DFT results

crystal & symmetry & case & functional & remark & result \\
\hline
beta-Ga2O3 & C2/m & Bi on Ga's site, on the Ga site with 6 O neighbours at a mean 2.00 Å, net spin 1 μB at charge +1 and 0 μB at charge 0 & r2SCAN + one-dimensional multiphonon theory with HSE06 coupling & the host also self-traps holes; such values missed their lab check badly, and real capture can be far faster & direct multiphonon capture cross-section at 300 K (hole capture at charge 0) 1.2e-17 cm² \\
3C-SiC & F-43m & Be on Si's site, net spin 1 μB at charge -1 and 0 μB at charge -2 & DD-r2SCAN + one-dimensional multiphonon theory with HSE06 coupling & from an extrapolated curve; other routes probably dominate; such values missed their lab check badly, and real capture can be far faster & direct multiphonon capture cross-section at 300 K (hole capture at charge -2) 1.6e-15 cm² \\
wurtzite gallium(III) nitride & - & gallium vacancy defect neighboring calcium replacing gallium (Vac_{Ga}–Ca_{Ga}), net spin 0 μB at charge 0 and 1 μB at charge -1 & DD-r2SCAN + one-dimensional multiphonon theory with HSE06 coupling & a lower electronic state was found; such values missed their lab check badly, and real capture can be far faster & direct multiphonon capture cross-section at 300 K (electron capture at charge 0) 1.3e-16 cm² \\
monoclinic hafnia & P21/c, no. 14 & aluminum replacing hafnium neighboring aluminum replacing hafnium (Al_{Hf}–Al_{Hf}), net spin 1 μB at charge -1 and 0 μB at charge -2, in a metastable form at charge -2 & HSE06 + one-dimensional multiphonon theory & one charge is never the lowest (negative U); one vibration describes it poorly; the host also self-traps holes; from an extrapolated curve; near or past the s-wave limit, so it only shows fast capture; such values missed their lab check badly, and real capture can be far faster & direct multiphonon capture cross-section at 300 K (hole capture at charge -2) 5.8e-12 cm²; direct multiphonon capture cross-section at 150 K (hole capture at charge -2) 1.2e-11 cm²; direct multiphonon capture cross-section at 450 K (hole capture at charge -2) 3.6e-12 cm²; direct multiphonon capture coefficient at 300 K (hole capture at charge -2) 3.8e-05 cm³/s; activation energy of the capture cross-section near 300 K (hole capture at charge -2) -0.03 eV \\